Simulation summary

- SrPt [P6₃/mmc]: DFT-r2SCAN theoretical density 8.53 g/cm³, E_hull (compound itself excluded from the hull) -17 meV per atom, energy of cohesion 4.64 eV per atom, DOS(E_F) 0.31 per eV per atom
- rhombohedral GeSe [R3m]: vdW-DF-cx theoretical density 5.64 g/cm³, E_hull (compound itself excluded from the hull) -98 meV per atom; vs observed: GeSe (orthorhombic, Pnma): density 5.52 g/cm³
- YbTe [Fm-3m]: r2SCAN+rVV10 theoretical density 8.27 g/cm³, energy of cohesion 4.21 eV per atom, DOS(E_F) 0.44 per eV per atom
- K₂BaCl₄ [I4/mmm]: r2SCAN+rVV10 theoretical density 2.93 g/cm³, E_hull (compound itself excluded from the hull) 52 meV per atom, energy of cohesion 3.89 eV per atom
- Pd₂PtTe₄ [R3̄m]: vdW-DF-cx theoretical density 9.45 g/cm³, DOS(E_F) 0.368 per eV per atom
- NaZnNb₃O₉ [Cc]: DFT-r2SCAN theoretical density 5.05 g/cm³, E_hull (compound itself excluded from the hull) 38 meV per atom, energy of cohesion 6.03 eV per atom
- ε-HfH2 [I4/mmm]: DFT-r2SCAN theoretical density 11.62 g/cm³, E_hull (compound itself excluded from the hull) -49 meV per atom, DOS(E_F) 0.15 per eV per atom; vs observed: density 11.4 g/cm³ (tetragonal, 298 K)
- KNa₄Cl₅ [R3̄m]: r2SCAN+rVV10 theoretical density 2.21 g/cm³, E_hull (compound itself excluded from the hull) 11 meV per atom, energy of cohesion 3.37 eV per atom
- CdHfO₃ [R3c]: DFT-r2SCAN theoretical density 8.82 g/cm³, E_hull (compound itself excluded from the hull) 19 meV per atom, energy of cohesion 5.96 eV per atom
- Sc₂PbC MAX phase: r2SCAN+rVV10 theoretical density 6.91 g/cm³, E_hull (compound itself excluded from the hull) -72 meV per atom, energy of cohesion 5.58 eV per atom, DOS(E_F) 0.50 per eV per atom
- CsKO₂ [P6₃/mmc]: DFT-r2SCAN theoretical density 3.88 g/cm³, energy of cohesion 2.92 eV per atom
- Mg₂Au₂Sn [P3̄m1]: DFT-r2SCAN theoretical density 8.86 g/cm³, E_hull (compound itself excluded from the hull) 88 meV per atom, energy of cohesion 3.14 eV per atom, DOS(E_F) 0.29 per eV per atom
- InGa₂AsTe₃ [Cm]: r2SCAN+rVV10 theoretical density 5.61 g/cm³, E_hull (compound itself excluded from the hull) 42 meV per atom, energy of cohesion 3.12 eV per atom
- TaNbTc₂ [Fm3̄m]: DFT-r2SCAN theoretical density 12.20 g/cm³, E_hull (compound itself excluded from the hull) 1 meV per atom, energy of cohesion 7.23 eV per atom, DOS(E_F) 0.28 per eV per atom
- SbOBr [Pbcm]: r2SCAN+rVV10 theoretical density 5.11 g/cm³, E_hull (compound itself excluded from the hull) 92 meV per atom, energy of cohesion 3.42 eV per atom
- RbKCu4Si2 [R-3m]: DFT-r2SCAN theoretical density 4.06 g/cm³, E_hull (compound itself excluded from the hull) 14 meV per atom, energy of cohesion 3.39 eV per atom, DOS(E_F) 0.42 per eV per atom
- TiWOs [I4mm]: DFT-r2SCAN theoretical density 15.44 g/cm³, E_hull (compound itself excluded from the hull) 257 meV per atom, energy of cohesion 7.20 eV per atom, DOS(E_F) 0.59 per eV per atom
- BaHgIn3 [I4mm]: r2SCAN+rVV10 theoretical density 7.88 g/cm³, E_hull (compound itself excluded from the hull) -10 meV per atom, energy of cohesion 2.70 eV per atom, DOS(E_F) 0.37 per eV per atom
- IrOF4 [I4/m]: r2SCAN+D4 theoretical density 6.14 g/cm³
- Ba₂Ca₂TlAs [P4mm]: DFT-r2SCAN theoretical density 4.85 g/cm³, E_hull (compound itself excluded from the hull) 29 meV per atom, energy of cohesion 2.98 eV per atom, DOS(E_F) 0.23 per eV per atom
- Li₂Pt [P3̄m1]: DFT-r2SCAN theoretical density 8.66 g/cm³, E_hull (compound itself excluded from the hull) -53 meV per atom, energy of cohesion 3.50 eV per atom, DOS(E_F) 0.22 per eV per atom
- La₂CuTaN₄ [P4/mmm]: DFT-r2SCAN theoretical density 7.55 g/cm³, E_hull (compound itself excluded from the hull) 100 meV per atom, energy of cohesion 6.08 eV per atom
- Li2MgGeS4 [P-42m]: DFT-r2SCAN theoretical density 1.85 g/cm³, E_hull (compound itself excluded from the hull) 71 meV per atom, energy of cohesion 3.70 eV per atom
- BaIr₂In₆Ga₃ [P6/mmm]: DFT-r2SCAN theoretical density 8.79 g/cm³, E_hull (compound itself excluded from the hull) -49 meV per atom, energy of cohesion 3.77 eV per atom, DOS(E_F) 0.17 per eV per atom